Simulation summary

FeCoNi4 in Pmmm by MACE-MPA-0 (machine-learned potential) -> formation energy -0.03 eV/atom
intermetallic RuAu7 in I4/mmm, no. 139 by SevenNet-0 (machine-learned potential) (remark: doubtful) -> elastic Debye temperature 113.7 K
C26H26Br2N2Se3 in P-1, no. 2 by HSE06+D3(BJ) (remark: doubtful: the cell isn't fully relaxed) -> formation energy 0.00 eV/atom
titanium monoantimonide in P2_13, no. 198 by LDA (VWN) -> density of states within about 0.2 eV of the Fermi level 0.547 states/eV per atom
intermetallic Au8Ag2InGa in P2/m, no. 10 by HISS -> calculated band gap 0.00 eV
Hf3TaC2N2 in R-3m by SCAN -> calculated band gap 0.00 eV
GdCr2Ge2 in I4/mmm, on the lattice of NpCr2Ge2 by r²SCAN+SOC -> density of states within about 0.2 eV of the Fermi level 0.395 states/eV per atom, largest spin moment on one atom 6.809 μB, largest orbital moment on one atom, in size 0.019 μB
cubic perovskite strontium metasilicate, biaxial ε∥ = -0.5%, (001) plane by r²SCAN0 -> calculated smallest direct gap 7.088 eV, energy relative to the unstrained cell 0.686 meV/atom, mean in-plane stress, positive in tension -2.006 GPa